Calculated properties

Formula & Space group & System & Theory & Remark & Result \\
\hline
zircon-type HfSiO$_{4}$ & - & V$_\text{Si}$ defect, charge 0, spin 1, about C1 symmetry, nucleus: O with 1 O at 1.21 Å, part of the defect and with the most spin & r²SCAN on HSE06 geometries & a lower, rearranged state exists; the state is in doubt; in a test radical the isotropic part was over 25% off the all-electron value & isotropic part of the ¹⁷O hyperfine tensor -66.1 MHz; A$_{dip}$(¹⁷O) (A∥ = A$_{iso}$ + 2A_dip) 49.5 MHz \\
amorphous SiO$_{2}$ film surface with an areal OH density of 4.1/nm² & - & reaction O-H* + HfI4 → O-HfI3* + HI, 1.45 nm² supercell & HSE06-D3(BJ)//r²SCAN+rVV10 & r2SCAN+rVV10 missed its lab check on barriers; one patch of a glass that a learned potential made; the slab has a lower form & transition-state energy relative to the separated reactants -0.94 eV \\
β-Si$_{3}$N$_{4}$ & P6$_{3}$/m & As$_\text{i}$ defect, defect charge +2, spin moment 1 μ$_{B}$, n$_{def}$ = 1×10²⁰ cm⁻³, scattering by free carriers excluded, direction-averaged & r²SCAN + T-matrix and Boltzmann transport & this method missed its lab check on dopants that give free carriers; the defect's scattering is probably a little low; leaves out scattering by the defect's spin or reorientation; this method makes the pure crystal's conductivity far too high; rough, as an atom is too loosely held to be harmonic & Δ(1/κ) at 300 K 3.2 m K/kW \\
As$_{2}$Se$_{3}$ & C2/m & Ru$_\text{i}$ defect & r²SCAN+rVV10 with HSE06 band edges & a lower state may be missing; a charge may not be stable; the guest may have taken a host atom's site; a further charge may be stable; this method missed its lab check & highest stable defect charge state 3 e \\
AlN(10-10), with one NH2 on each top Al and one H on each top N & - & reaction N-AlMeCl* + NH3 → N-AlCl(NH2)* + CH4 (co-reactant's ligand exchange; following N-H* + AlMe2Cl → N-AlMeCl* + CH4; the grafted Al is bonded to one N and one NH2 of the surface), 0.93 nm² cell & r²SCAN+rVV10 & - & Al-N bond length of the newly formed bond in the product 2.18 Å; H-N bond length of the newly formed bond in the product 1.01 Å \\
ScCl adsorbed on Al/Sc-terminated Al3Sc(111) & - & - & r²SCAN+rVV10//rev-vdW-DF2 & the same calculation in rev-vdW-DF2 missed its lab check & reaction energy of formation from solid scandium, gaseous HCl and gaseous H$_{2}$ -2.48 eV \\
isolated neutral Mg–Hf atom pair & - & lowest state found, referenced to the free atoms & scalar-relativistic Hartree-Fock & not checked against measurements & interaction energy ΔE$_{int}$ at 0.6 Å 684.6 eV; interaction energy ΔE$_{int}$ at 0.7 Å 397.0 eV; interaction energy ΔE$_{int}$ at 0.8 Å 246.9 eV \\
amorphous In-Zn-O with In:Zn = 1:1 & - & O atom (bonded to 2 In and 2 Zn at 2.01 to 2.19 Å), defect-free, melt-quenched sample 1 & r2SCAN & such values missed their lab check; a learned potential made the glass & C_Q(¹⁷O) 2.55 MHz; electric field gradient asymmetry parameter 0.31 \\
hydroxylated α-Al2O3(0001), with 15.3 bridging OH per nm² & - & surface O atom (bonded to H and 2 Al, and to Ge of the adsorbate; donating 2 H bonds to O; 0.1 Å above the adsorbate-free surface's top heavy atom) beside intact adsorbed GeCl2, coverage 0.73 per nm² & PBEsol ΔSCF on r²SCAN+rVV10 geometries & its lab check passed, but had no case like this & O 1s binding energy (referenced to the vacuum level of the adsorbate-free surface, calibrated to one measured line) 536.15 eV; O 1s BE shift from the substrate signal 1.81 eV \\
amorphous InGaZnO$_{4}$ film surface with an areal OH density of 6.9/nm² & - & reaction O-H* + Hf(NMe2)4 → O-Hf(NMe2)3* + HNMe2 (Hf(NMe2)4 = tetrakis(dimethylamido)hafnium) at a full inhibitor layer of aniline (bound by aniline + OH* → C6H6N* + H2O; 4.3 per nm²), less one molecule per cell,, lateral cell area 1.16 nm², under 10 Pa of gas & transition-state theory on HSE06-D3(BJ)//r²SCAN+rVV10 & not checked against measurements; one patch of a glass that a learned potential made; the slab has a lower form; with estimated vibrations & log10 of the net turnover frequency in s⁻¹ at 150 °C, neglecting competing reactions -8.4; log10 of the net turnover frequency in s⁻¹ at 250 °C, neglecting competing reactions -8.0; log10 of the net turnover frequency in s⁻¹ at 350 °C, neglecting competing reactions -7.7 \\
reaction N2H4* → 2 NH2* on Ru(0001) precovered with 1.9 (EtCp) per nm² & - & surface cell area 1.59 nm² & harmonic transition-state theory on RPBE//rev-vdW-DF2 & the reactant is unbound in this method, so this means little & log10(k$_{1}$/s⁻¹), forward step, T = 200 °C 10.5; log10(k$_{1}$/s⁻¹), forward step, T = 300 °C 11.0; log10(k$_{1}$/s⁻¹), forward step, T = 400 °C 11.3 \\
polar orthorhombic (Pca2_1) ZrO$_{2}$, Ca on 3.12% of cation sites, compensating O vacancies on 1.56% of O sites, uncompensated O vacancies on 1.56% of O sites & - & stress-free, single Zr$_{31}$CaO$_{62}$ special quasirandom structure, collective polarization reversal through the Pbcm intermediate with oxygen crossing the cation planes & HSE06 on r²SCAN+rVV10 geometries & not checked against measurements & activation barrier for ferroelectric switching 162.0 meV per formula unit \\
Lu/Nb co-substituted HfO$_{2}$ (monoclinic, P21/c) with cation fractions of 6.25% and 6.25%, respectively & - & no applied stress, one SQS realization with cell contents Hf$_{28}$Lu$_{2}$Nb$_{2}$O$_{64}$ & r²SCAN+rVV10 & - & beta angle of the monoclinic unit cell 99.2 °; volume per cation site 34.30 Å³ \\
SiCl2 adsorbed on Ni/Si-terminated NiSi(010) (axes b < a < c) & - & - & detailed balance with unit sticking on RPBE//rev-vdW-DF2 & the same calculation in rev-vdW-DF2 missed its lab check on binding energies & log10 of the desorption rate constant in s⁻¹ at 200 °C -2.1; log10 of the desorption rate constant in s⁻¹ at 300 °C 1.2; log10 of the desorption rate constant in s⁻¹ at 400 °C 3.5 \\
beta-Ga$_{2}$O$_{3}$ & - & Zn$_\text{Ga}$ defect, Ga tetrahedral site, q = -1, defect density 1e20 cm⁻³, without phonon–carrier scattering & HSE06 (partly with r²SCAN force constants) + T-matrix and Boltzmann transport & the same calculation in r2SCAN missed its lab check on dopants that give free carriers; the defect's scattering is probably a little low; the longest shear waves are probably too slow & average inverse relaxation time for phonon-defect scattering at 1 THz (force-constant change ΔK only) 0.086 ns⁻¹ \\
MoO(N(CH$_{3}$)$_{2}$) on Mo(110) & - & - & rev-vdW-DF2 & - & shortest Mo_ads–Mo_surf distance 2.41 Å; nearest surface Mo distance from adsorbate N 2.24 Å; nearest surface Mo distance from adsorbate O 2.10 Å; adsorbate Mo–N bond length 2.12 Å; longest C-N bond length in the adsorbate 1.48 Å; adsorbate Mo–O bond length 2.14 Å \\
amorphous TiO$_{2}$ film surface with an areal OH density of 4.1/nm² & - & reaction [C2H3O2]* + HfCl4 → Cl* + [C2H3O2]HfCl3* at a full inhibitor layer of acetic acid (bound by AcOH + OH* → C2H3O2* + H2O; 4.1 per nm²), less one molecule per cell,, 1.46 nm² supercell & HSE06-D3(BJ)//r²SCAN+rVV10 & not checked against measurements; one patch of a glass that a learned potential made & transition-state energy relative to the separated reactants -0.43 eV; activation barrier relative to the adsorbed state 0.92 eV; reaction energy before product desorption, relative to the separated reactants -1.44 eV \\
amorphous InGaZnO_x (In/Ga/Zn molar ratio 1/3/2) & - & Zn atom (bonded to 4 O; 3.96 Å from the defect) at an O vacancy holding one H (charge +1; as H on metal; the missing O was bonded to 3 Ga and 1 Zn; nearest metals Ga at 1.8 Å, Ga at 2.2 Å, Ga at 2.3 Å, Zn at 2.3 Å and Ga at 2.9 Å) & LAK on r²SCAN geometries & such values missed their lab check; a learned potential made the glass & nuclear quadrupole coupling constant C_Q of ⁶⁷Zn 23.4 MHz \\
surface-bound N(CH$_{3}$)$_{2}$ on the Si-terminated (112) plane of tetragonal-phase WSi$_{2}$ & - & surface cell area 1.24 nm² & r²SCAN+rVV10//rev-vdW-DF2 & not checked against measurements & mean energy of formation per adspecies at a surface density of 0.8 nm⁻², relative to CH$_{4}$(g), NH$_{3}$(g) and H$_{2}$(g) 0.71 eV; mean energy of formation per adspecies at a surface density of 1.6 nm⁻², relative to CH$_{4}$(g), NH$_{3}$(g) and H$_{2}$(g) 0.70 eV; mean energy of formation per adspecies at a surface density of 2.4 nm⁻², relative to CH$_{4}$(g), NH$_{3}$(g) and H$_{2}$(g) 0.75 eV; mean energy of formation per adspecies at a surface density of 3.2 nm⁻², relative to CH$_{4}$(g), NH$_{3}$(g) and H$_{2}$(g) 0.78 eV; mean energy of formation per adspecies at a surface density of 4.0 nm⁻², relative to CH$_{4}$(g), NH$_{3}$(g) and H$_{2}$(g) 0.84 eV; mean energy of formation per adspecies at a surface density of 4.8 nm⁻², relative to CH$_{4}$(g), NH$_{3}$(g) and H$_{2}$(g) 0.91 eV \\
Al & Fm$\bar{3}$m & substitutional-interstitial Ru-H pair (Ru on the Al site), 108-site supercell, pair separation 3.34 Å, 3 common host neighbors, H coordinated by 6 Al & r2SCAN & not checked against measurements & binding energy E$_{b}$ (positive values indicate an attractive interaction) -0.051 eV \\
gas-phase reaction TaH3 → TaH2 + H & - & - & a collision-limit estimate on ωB97M-V//PBE0-D3(BJ) & not checked against measurements; spin-orbit coupling is treated only roughly & maximum possible log10 k∞ at 200 °C, k∞ in s⁻¹ -18.2; maximum possible log10 k∞ at 300 °C, k∞ in s⁻¹ -12.2; maximum possible log10 k∞ at 400 °C, k∞ in s⁻¹ -8.0 \\
gas-phase reaction CHCCHO → CHCCO + H & - & - & a collision-limit estimate on r²SCAN-D4//PBE0-D3(BJ) with Lindemann falloff & not checked against measurements & upper bound on the rate constant as log10(k/s⁻¹), 300 °C, 100 Pa N$_{2}$ -14.6 \\
a 2-atom Rh cluster on bare CoSi2(111), ending in a Si-Co-Si trilayer & - & lowest form found, including any reaction with the surface & r²SCAN+rVV10 & it reacts with the surface, and a lower structure may well be missing & smallest Rh-Rh separation within the cluster 2.73 Å; shortest bond length to surface Si 2.32 Å; total Bader charge of the cluster -1.42 e; cluster net spin magnetic moment from Hirshfeld analysis 0.0 μB; cluster/support interaction energy with the isolated cluster kept at its adsorbed geometry (positive for attraction) 9.95 eV \\
am-HfO$_{2}$ with a surface OH concentration of 6.7 per nm² & - & surface O atom (bonded to 2 H and Hf; donating an H bond to F, donating an H bond to O; 1.2 Å below the adsorbate-free surface's top heavy atom) beside intact adsorbed BF3, coverage = 0.84/nm2 & HSE06 ΔSCF on r²SCAN+rVV10 geometries & its lab check passed, but had no case like this; one small patch, and a learned potential made the glass; a bond of the surface opens & O 1s binding energy (referenced to the vacuum level of the adsorbate-free surface, calibrated to one measured line) 537.90 eV; O 1s BE shift from the substrate signal 3.55 eV \\